compound, space group, method, result
Ga2Mg2Li, P4/m, DFT (r2SCAN), energy of formation -0.17 eV per atom
Ga12NiLu4, Im-3m, DFT (r2SCAN), volume 17.4 Å³ per atom
Cs2BrCl5, P2/m, r2SCAN+rVV10, density 3.47 g/cm³; energy above competing phases -1 meV/atom; cohesive energy 2.54 eV/atom
ZnCaSi, P6_3/mmc, PBEsol with the coupling to phonons, Sommerfeld coefficient γ 1.73 mJ/(mol K²)